When Sn$_{3}$Sr$_{5}$ (space group I4/mcm) is calculated with DFT (r2SCAN), the DOS at the Fermi level is 0.17 per eV per atom. We ran DFT (r2SCAN) on AlAu$_{2}$Pd$_{4}$ (space group P1) and found that its DOS at the Fermi level is 0.34 per eV per atom.